DFT results

Crystal; Symmetry; Functional; Remark; Result
monoclinic HfTa3Si2Ge2; Pm; PET-MAD-S 1.6 (machine-learned potential); -; lowest zone-center optical phonon frequency (negative if imaginary) 93.31 cm^-1
triclinic C12H14Cl2N2O8; P-1; LDA; doubtful; harmonic average of the effective mass of holes over crystal directions 5.787 m0